crystal & system & method & remark & area share of the (101) faces [%] \\
\hline
Wulff shape of non-polar orthorhombic (Pbcn) HfO2 & with water at a chemical potential of -1.0 eV from a free molecule's energy at 0 K, built from the faces (001), (010), (011), (100), (101), (110), (111) & r²SCAN+rVV10 & not checked against measurements & 5 \\